rhombohedral Sc8AsTe4Se3 (R-3m, no. 166) | r2SCAN | DOS at the Fermi level: 0.48 per eV per atom